First-principles data

L21 Fe2VSi | DFT-r2SCAN | square root of the Fermi-surface average of v_F²: 4.12 10⁵ m/s